First-principles data

Formula  Symmetry  System  Theory  Result  expt.
B$_3$P$_2$N  P3m1  -  HSE06  wavenumber of the lowest-lying optical phonon at the Brillouin zone centre (negative if imaginary) 143.2 1/cm  -
2H-silicon carbide  -  -0.8% [1-100] uniaxial strain  PBEsol  wavenumber of the lowest-lying optical phonon at the Brillouin zone centre (negative if imaginary) 252.4 1/cm; mean κ$_{lat}$ (T = 300 K) 509.0 W/m-K; lattice thermal conductivity perpendicular to the c axis at 300 K 536.1 W/m-K; c-axis lattice thermal conductivity at 300 K 454.9 W/m-K; average lattice thermal conductivity of the isotopically pure crystal at 300 K 578.1 W/m-K  SiC (6H, P63mc): thermal conductivity 4.9 W/(cm K), or 490 W/(m K) (single crystal, in the basal plane, 300 K, n-type, N impurity 1e17 per cm3, longitudinal heat flow); unstrained SiC (6H, P63mc): thermal conductivity 273 W/(m K) (single crystal, along c, 300 K, semi-insulating); unstrained SiC (phase not stated): thermal conductivity 4.9 W/(cm K) (substrate)
Cd$_3$S$_2$Se  Immm  -  CHGNet 0.3.0 (machine-learned potential)  wavenumber of the lowest-lying optical phonon at the Brillouin zone centre (negative if imaginary) -101.6 1/cm  -
Mg4SSeTe2  P3m1  -  r²SCAN  wavenumber of the lowest-lying optical phonon at the Brillouin zone centre (negative if imaginary) 32.90 1/cm  -